First-principles data

w-GaN:Sc with Sc at 50% of cation sites ((0001) thin film under -3% biaxial strain, one quasirandom Ga24Sc24N48 supercell) was studied in r2SCAN+rVV10 (remark: not checked against measurements), where its lattice parameter a equals 3.282 angstrom and its cell parameter c equals 5.326 angstrom. An indium–oxygen divacancy (V(In)–V(O)) in bixbyite In2O3 (charge 0, spin 1/2, on the In site with 6 O at a mean 2.19 Å, about C1 symmetry, nucleus: In with 6 O at 2.13 to 2.25 Å, 2.25 Å from the atom with the most spin) was studied in DD-PBE0 on HSE06 geometries (remark: this charge is never the stable one; the sign means little, as η is near 1), where its CQ(¹¹⁵In) equals 174 MHz. The reaction OH* + BuSH → SBu* + H2O (BuSH = butanethiol) on β-Si3N4(0001) slab carrying 6.0 OH and 6.0 NH surface groups per nm² (1.50 nm² surface unit cell, gas-phase pressure of 10 Pa) was studied in transition-state theory on ωB97M-V//r2SCAN+rVV10 (remark: r2SCAN+rVV10 missed its lab check on sticking probabilities; the slab has a lower form), where its lg(r_net / s⁻¹) per site, competing pathways excluded, T = 150 °C equals -25.9, its lg(r_net / s⁻¹) per site, competing pathways excluded, T = 250 °C equals -21.3, its lg(r_net / s⁻¹) per site, competing pathways excluded, T = 350 °C equals -18.1 and its lg(r_net / s⁻¹) per site, competing pathways excluded, T = 450 °C equals -15.8. Al–vacancy pair on the Rh sublattice in RhAl in Pm-3m was studied in r2SCAN + transition-state theory with r2SCAN vibrations (remark: this method missed its lab check on diffusion in compounds), where its log₁₀ of the defect's own diffusivity (cm²/s, not multiplied by defect concentration) at 300 °C equals -32.7. The As interstitial in rhombohedral Bi2Te3 in R-3m (Δμi = 0 for all elements, relative to the elemental phases) was studied in rev-vdW-DF2 with HSE06 band edges (remark: a lower state may be missing; not checked against measurements), where its formation energy with the Fermi level at midgap equals 1.41 eV and its preferred defect charge q with the electron chemical potential at mid-gap equals 3 e. An O atom (neighbours In at 2.08 Å (which has 6 O), In at 2.17 Å (6 O), In at 2.17 Å (5 O), In at 2.63 Å (5 O); 2.7 Å from the defect) at interstitial H (charge -1; as H on metal; nearest metals In at 1.8 Å, In at 2.0 Å, Ga at 2.8 Å, In at 3.0 Å and In at 3.6 Å) in a-In-Ga-O (cation ratio In:Ga = 1:2) was studied in r²SCAN (remark: not checked against measurements; a learned potential made the glass; usually not the lowest form at this charge; includes a lasting rearrangement of the glass; without the cell's charged background, about 0.2 eV higher per unit of positive charge; with the core hole its sign may differ), where its O 1s XPS binding energy shift (initial-state approximation) referenced to the mean of all O sites in the defect-free film equals -0.62 eV and its initial-state O 1s core-level shift (CLS) from the same atom's binding energy in the pristine structure equals -0.59 eV. An oxygen divacancy (V(O)–V(O)) in baddeleyite-type HfO2 (charge -2, on the O site with 4 Hf at 2.14 to 2.25 Å, atom: O with 3 Hf at 2.00 to 2.33 Å, 4.0 Å from the defect) was studied in PBEsol ΔSCF on r2SCAN geometries (remark: such values missed their lab check; the ground state's spin is unsure), where its O 1s core-level shift relative to the same site in the perfect crystal equals -0.65 eV and its O 1s BE shift referenced to the mean over O sites in the pristine host equals -0.89 eV. gaseous triplet CuH(NH2)Cl was studied in ωB97X-D3(BJ) (remark: a species has a lower, rearranged form; a species is a high-lying triplet, not what would really form), where its net dipole moment equals 5.74 D. Within r²SCAN, a Zn atom (bonded to 4 O; 2.86 Å from the defect) at interstitial H (charge -1; as H on metal; nearest metals Ga at 1.7 Å, Ga at 2.0 Å, Zn at 2.9 Å, Ga at 2.9 Å and Ga at 3.4 Å) in amorphous InGaZnO4 with a low mass density of 5.53 g cm⁻³ (remark: not checked against measurements; a learned potential made the glass; usually not the lowest form at this charge; includes a lasting rearrangement of the glass; without the cell's charged background, about 0.2 eV higher per unit of positive charge; with the core hole its sign may differ) is found to have a Zn 1s XPS binding energy shift (initial-state approximation) referenced to the mean of all Zn sites in the defect-free film of -0.25 eV and an initial-state Zn 1s core-level shift (CLS) from the same atom's binding energy in the pristine structure of -0.25 eV. Within RPBE//rev-vdW-DF2, the elementary step CH2NH* + * → CH2* + NH* on W(110) (remark: not checked against measurements) is found to have a reaction energy E_rxn, non-interacting separate adsorbates of -1.10 eV. The reaction ethanedithiol → C2H5S2* + H* (by S-H scission, opening one of the surface's Si-O bonds; ethanedithiol = 1,2-ethanedithiol) on SiOCH, modeled as methylated amorphous SiO2 with 2.8 Si-CH3 and 1.4 OH per nm² (1.45 nm² surface unit cell, gas-phase pressure of 10 Pa) was studied in transition-state theory on rev-vdW-DF2//r2SCAN+rVV10 (remark: this method missed its lab check on sticking probabilities; one patch of a glass that a learned potential made; the slab may have a lower form), where its kB T² d ln k/dT for the reaction from the adsorbed state at 250 °C equals 1.33 eV, its decadic logarithm of the rate coefficient in s⁻¹ for reaction out of the adsorbed state at 250 °C equals -1.1, its log10 of the back-reaction rate constant in s⁻¹ at 250 °C equals 6.2 and its log10 of the one-way (forward) rate per site in s⁻¹ at 250 °C, with no reverse reaction equals -6.7. the ionizing collision of an electron with a free BiBr2 molecule producing BiBr + Br⁺ + 2e was studied in ωB97M-V//ωB97X-D3(BJ) (remark: not checked against measurements), where its thermochemical threshold at 0 K equals 13.90 eV.